When a rhombohedral InAlCTe(112̄0) slab (space group R3m, #160) (5.8 Å thick) is calculated with PBEsol, the γ_surf is 0.9 J/m^2. We ran PBEsol on a rhombohedral Ga₃In₂Sb₅(112̄0) slab (space group R3m, #160) (8.9 Å thick) and found that its γ_surf is 0.5 J/m^2. When a wurtzite cadmium telluride(101̄0) slab (12.1 Å thick) is calculated with BLYP (remark: doubtful: it includes the strain energy of another functional's geometry), the γ_surf is 0.1 J/m^2. When an orthorhombic CoWP(010) slab (space group Pnma, #62) (7.5 Å thick) is calculated with PBE, the γ_surf is 2.5 J/m^2. We ran EAM (force field) on a rhombohedral W₃Mo(0001) slab (space group R3̄m, #166) (5.5 Å thick) and found that its γ_surf is 3.2 J/m^2. We ran PBE on the (010) surface of SrVN2 (space group P21/c) (7.3 Å film) (remark: doubtful: it includes the strain energy of another functional's geometry) and found that its γ_surf is 1.4 J/m^2. When a trigonal Ru₂Ir(0001) slab (space group P3̄m1, #164) (6.6 Å thick) is calculated with optB88-vdW (remark: doubtful: it includes the strain energy of another functional's geometry), the γ_surf is 2.9 J/m^2. We ran PBE on the (010) surface of NaLiO8Cl2 (space group Amm2) (3.4 Å film) and found that its γ_surf is 0.1 J/m^2. When an orthorhombic Mn₂InB₂(100) slab (space group Cmmm, #65) (7.2 Å thick) is calculated with PET-OMat-S (machine-learned potential), the γ_surf is 2.1 J/m^2. We ran EAM (force field) on the (010) surface of TaMo5 (space group Cmmm) (6.7 Å film) and found that its γ_surf is 2.1 J/m^2. We ran PBE on an orthorhombic FeMoAs₂(100) slab (space group Pmn2₁, #31) (5.0 Å thick) and found that its γ_surf is 1.1 J/m^2. We ran PBEsol on an orthorhombic NaO₄Cl(001) slab (space group Cmcm, #63) (14.2 Å thick) and found that its γ_surf is 0.1 J/m^2. When the (11-20) surface of Sn2GeSeTe2 (space group P3m1) (6.5 Å film) is calculated with WC (remark: doubtful: it includes the strain energy of another functional's geometry), the γ_surf is 0.5 J/m^2. When an orthorhombic GaAl₂As₃(100) slab (space group Imm2, #44) (8.0 Å thick) is calculated with MACE-MPA-0 (machine-learned potential), the γ_surf is 0.6 J/m^2. We ran PBE on a monoclinic FeCoNi(001) slab (space group P2/m, #10) (6.1 Å thick) and found that its γ_surf is 2.4 J/m^2. When the (010) surface of CsBaI3 (space group Pnma) (5.2 Å film) is calculated with MACE-MPA-0 (machine-learned potential), the γ_surf is 0.1 J/m^2.